Simulation summary

1. monoclinic ZrO$_{2}$(001) hydroxylated to 7.5 bridged OH groups/nm², surface Zr atom (bonded to 7 O, and to N of the adsorbate; 1.4 Å below the adsorbate-free surface's top heavy atom) beside the adsorbed product of the step O-H* + Ta(NMe2)5 → O-Ta(NMe2)4* + HNMe2, adsorbed at an areal density of 0.93/nm²: r2SCAN+rVV10 (remark: the product may have lower forms) smallest bonded Zr–O distance 2.03 Å, longest Zr–O bond length 2.35 Å, interatomic distance of the Zr-N bond (substrate to adsorbate) 2.66 Å